Simulation summary

Compound	Symmetry	System	Theory	Remark	Result
YAl2	Fd-3m	(110) facet, YAl termination above Al	DFT-r2SCAN	-	work function 3.27 eV
Hf2N2S	Immm	Al-for-Hf substitution (AlHf)	DD-RSH-CAM	-	transition level above valence band (+3/+2) 0.54 eV; transition level below conduction band (+3/+2) 2.99 eV; transition level above valence band (+2/-1) 0.60 eV; transition level below conduction band (+2/-1) 2.93 eV
wurtzite-derived Zn3WN4	-	N interstitial (N_i), in equilibrium with the host's decomposition products	r2SCAN with HSE06 band edges	further charges may be stable	formation energy with Fermi level in mid gap 3.94 eV
BaCl2·H2O	Pnma	F-for-O substitution (FO), optimal growth conditions for forming the defect	r2SCAN with HSE06 band edges	-	formation energy with Fermi level in mid gap 2.00 eV
Cs2C2O4	P21/c	F-for-O substitution (FO), crystallographic site 4e, x/a = 0.5, y/b = 0.15, z/c = 0.77	DFT-HSE06	further charges may be stable	transition level above valence band (+1/0) 2.76 eV; transition level below conduction band (+1/0) 3.16 eV; transition level above valence band (0/-1) 3.80 eV; transition level below conduction band (0/-1) 2.12 eV
CuIn0.625Ga0.375Se2	I-42d	random-alloy phase	DFT-r2SCAN	-	volume 23.5 Å³/atom
Ru2Si	C2/m	(20-1) facet, RuSi termination above Ru	DFT-r2SCAN	-	surface energy 2.10 J/m2
HoPt2	Fd-3m	(111) surface, ending in half a plane of Ho over Pt	DFT-r2SCAN	-	work function 3.92 eV
MgCdTe2	Pmn21	F-for-Te substitution (FTe), under growth conditions most conducive to the defect, on the 2a site at (0, 0.08, 0.37)	r2SCAN+rVV10 with HSE06 band edges	-	formation energy with Fermi level in mid gap 1.86 eV
rock-salt PbPo	-	(111) facet, a half-occupied layer of Pb termination above Po, from the bulk band edges	DFT-HSE06	-	ionization energy 4.29 eV
LaRhP	I41md	(001) surface, ending in La over P and, on the other side, ending in Rh over P	DFT-r2SCAN	-	mean surface energy 1.47 J/m²; mean tensile surface stress averaged over directions 0.6 N/m
Ba3Y2O6	I4/mmm	O vacancy, site 8g at 0 0.5 0.08	r2SCAN with HSE06 band edges	further charges may be stable	emission width at 300 K (hole capture at charge +1) 0.57 eV